Simulation summary

Crystal; Space group; System; Method; Remark; Surface energy σ [J m-2]
TiTaSi2; Immm; (010) surface plane, thickness t = 9.1 Å; DFT-LDA; doubtful: it includes the strain energy of another functional's geometry; 1.71
PtCu3; C2/m; (010) surface, 8.1 Å film; PET-MAD-S 1.6 (machine-learned potential); -; 1.97
Hf2ZrC3; Immm; (010) surface plane, thickness t = 6.9 Å; DFT (PBEsol); -; 1.95
Cr2In; I4/mmm; (110) surface, 10.6 Å film; r2SCAN meta-GGA; -; 1.51
Ag2In3; P-3m1; (10-10) surface plane, thickness t = 8.3 Å; PW91; doubtful: it includes the strain energy of another functional's geometry; 0.60
rock-salt SnAs; -; (001) surface plane, thickness t = 17.2 Å; DFT (PBE); doubtful: it includes the strain energy of another functional's geometry; 0.31
Co2AgCu; Cm; (010) surface, 7.7 Å film; DFT (PBEsol); -; 1.86
InGa3C3; P-6m2; (11-20) surface plane, thickness t = 5.2 Å; DFT (PBEsol); -; 1.57
baddeleyite-type NbNO; P21/c; (010) surface plane, thickness t = 10.0 Å; SevenNet-0+D3(BJ) (machine-learned potential); -; 2.56
Mn3As2; C2/m; (010) surface plane, thickness t = 6.9 Å; MACE-MPA-0 (machine-learned potential); -; 1.06
NaBi3; P63/mmc; (0001) surface, 11.2 Å film; AM05; -; 0.32
CoAg2Sn2; P-6m2; (11-20) surface plane, thickness t = 6.6 Å; PET-OMat-S (machine-learned potential); -; 0.81
TaWMo; Fmm2; (100) surface plane, thickness t = 7.9 Å; DFT (PBEsol); -; 3.79
B2 NiAl; Pm-3m; (110) surface plane, thickness t = 8.2 Å; r2SCAN meta-GGA; doubtful: it includes the strain energy of another functional's geometry; 1.83
trigonal Te; P3121; (0001) surface, 9.9 Å film; DFT (PBE); -; 0.33
NbPdSi; Pnma; (001) surface plane, thickness t = 3.7 Å; PET-OMAD-S (machine-learned potential); -; 2.25
MgNi2P; Pnma; (100) surface plane, thickness t = 9.6 Å; MACE-MPA-0 (machine-learned potential); -; 1.51
ordered Sc0.8In0.2N; C2/m; (100) surface plane, thickness t = 18.4 Å; DFT (PBEsol); -; 3.32
NiTi2; Fm-3m; (111) surface, 16.7 Å film; DFT (PBE); doubtful: it includes the strain energy of another functional's geometry; 1.53
bridgmanite (MgSiO3); Pnma; (001) surface plane, thickness t = 9.5 Å; rigid-ion Morse (force field); -; 1.93
CaB6; Pm-3m; (110) surface, 14.7 Å film; DFT (PBEsol); doubtful: it includes the strain energy of another functional's geometry; 3.11
TiRh; R-3m; (11-20) surface plane, thickness t = 7.3 Å; DFT (PBEsol); -; 2.05
Sc2InN3; C2/m; (100) surface plane, thickness t = 14.4 Å; DFT (PBEsol); -; 2.17
Pd2In3; P-3m1; (0001) surface plane, thickness t = 16.9 Å; DFT-LDA; doubtful: it includes the strain energy of another functional's geometry; 1.17